{"formula": "BaPdP(11-20) slab", "sg": "P63/mmc", "case": "film thickness 8.3 Å", "xc": "HISS+SOC", "valence band maximum below the vacuum level [eV]": 3.3}
{"formula": "NbMoN", "sg": "P4/nmm", "case": "neutral Nb vacancy, 24-atom cell", "xc": "HSE", "density of states within about 0.4 eV of the Fermi energy [states/eV per atom]": 0.262}